According to r²SCAN, Ca1 Y1 Zn4 in No. 44 has a B0 of 59 GPa.

At the the study of adsorption in HSE06 (starting from r2SCAN's structures) level, a (0001)-oriented surface of Al3 Ni1 Pd1 in No. 156 shows a ΔE_ads(CO) at the HSE06 level of -1.12 eV.

At the r²SCAN level, Ga4 Mg3 Pt17 in No. 139 shows a mean atomic volume of 15.0 Å^3/atom.

At the r2SCAN+rVV10 level, a (101)-oriented surface of As7 O20 Sb1 in No. 1 shows a surface energy per unit area of 1.13 J/m2.

At the r²SCAN level, a (0001)-oriented surface of Cu2 S1 Se1 in No. 160 (remark: perhaps lowered by a distortion) shows a surface energy per unit area of 0.10 J/m2.

At the r2SCAN+rVV10 level, Al4 Ba1 Ir4 in No. 129 shows a net spin moment of 0.00 μ_B/atom.

According to HSE, Cu1 Gd1 K1 O6 W1 in No. 1 has a theoretical band gap of 3.66 eV.

At the r²SCAN level, Al4 Na1 Pt2 in No. 164 shows a net spin moment of 0.00 μ_B/atom.